DFT results

fcc aluminium (under an applied pressure of 5 GPa) was studied in SevenNet-0 (machine-learned potential), where its H − H_bcc equals -52.96 meV atom⁻¹.